compound, symmetry, method, remark, excess enthalpy over a mechanical mixture of P4/mmm Ti4AgZn and P4/mmm Ti4CuZn [meV per atom]
Ti8CuAgZn2, I4/mmm, WC, doubtful: it includes the strain energy of another functional's geometry, 11.90